1. tetragonal CoMoHf2 [P4/mmm]: r²SCAN compression modulus 155 GPa
2. orthorhombic GaHo4SbS9 [Aea2]: HSE06 (remark: 4f levels left out) calculated E_g (direct) 3.19 eV, calculated electronic band gap E_g with SOC included 3.08 eV, calculated direct band gap with SOC 3.12 eV
3. hexagonal CrTi2B6 [P6/mmm]: r²SCAN nearest-neighbour spacing d(B–B) 1.73 Å, Cr–B nearest-neighbor distance 2.35 Å, Ti–B nearest-neighbor distance 2.36 Å
4. K2BaZn2O4 [C2/m]: r²SCAN avg. Bader vol. (K) 21.3 Å3, avg. Bader vol. (Ba) 23.6 Å3, avg. Bader vol. (Zn) 13.7 Å3, avg. Bader vol. (O) 17.1 Å3
5. MAX-phase SnHf2N: r²SCAN Hf 5d orbital occupancy per atom 2.9, hafnium 5d band centre (filled states only, Fermi level at zero) -3.41 eV, Sn 5s orbital occupancy per atom 1.3, tin 5s band centre (filled states only, Fermi level at zero) -8.23 eV, Sn 5p orbital occupancy per atom 2.7, tin 5p band centre (filled states only, Fermi level at zero) -3.91 eV
6. Zn3P2S8 [P-3m1]: r²SCAN energy above hull (E_hull) 83 meV per atom, atomisation energy per atom 3.18 eV atom⁻¹, density 3.03 g cm⁻³
7. hexagonal GaAgSc [P-6m2]: r²SCAN local magnetic moment on Sc 0.17 μ_B
8. tetragonal InCaP [P4/nmm]: r²SCAN+rVV10 ε_2^inter(3 eV) 7.1, ε_2^inter(5 eV) 8.6